Calculated properties

Calculations on Zr5N3 (C2/c) with r²SCAN yield a volume per atom of 15.2 Å³/atom. With HSE06, we obtain for CaNbO4 (P21/c) a calculated E_gap of 3.85 eV. With r²SCAN, calibrated, we obtain for Zn2SnSiP4 (I-4) (element: Sn) an IS (119Sn) of 1.63 mm/s. Calculations on scheelite-type CaZnF4 (001) with r²SCAN yield an ionization energy of 8.61 eV. Calculations on the (111) surface of YGa (Cmcm) (slab: large) with r²SCAN yield an adsorption energy E_ads of N at the r2SCAN level of -1.92 eV. With r²SCAN, we obtain for interstitial Zn in Ta3Ga2N (P4132) (remark: with the framework broken) an E_b of one added Zn atom of -5.28 eV. Calculations on La3AgSnS7 (P63) with r²SCAN+rVV10 yield a formation energy from the elements of -1.78 eV atom⁻¹. Calculations on Li2FeTiO4 (Cm) with r²SCAN+U yield a mass density of 4.09 g cm⁻³ and a signed distance to the hull of all other phases (positive above) of 39 meV per atom. Calculations on Mg4ZrN4 (P-1) with HSE06 yield a magnetic moment of 0.00 Bohr magnetons per atom. Calculations on SrCaSi (Pnma) with the study of doping limits (r²SCAN, against HSE06's band edges) yield an n-type dopability limit below the conduction-band minimum (CBM) of -0.74 eV and a p-type doping limit above the VBM of -0.23 eV. With r²SCAN, we obtain for an isolated Ga impurity in nickel monosilicide (Pmmn) a dilute heat of solution of Ga of -0.09 eV, a dissolution energy of gallium at saturation of 0.24 eV and a Ga impurity relaxation volume Ω_rel of 2.2 Å^3. With r²SCAN, we obtain for KCdAs (P4/nmm) a mass density of 4.55 g cm⁻³, a signed distance to the hull of all other phases (positive above) of -102 meV per atom and an E_coh of 2.16 eV atom⁻¹. Calculations on Y2CoGe6 (Fm-3m) with r²SCAN yield a volume per atom of 18.6 Å³/atom. Calculations on double perovskite Sr2CoTeO6 with HSE06 yield a volume per atom of 12.6 Å³/atom. With r²SCAN+rVV10, we obtain for lithium monoboride (R-3m) a formation energy from the elements of -0.18 eV atom⁻¹. Calculations on Ba5O4 (I4/m) with r²SCAN yield a bulk modulus K of 50 GPa.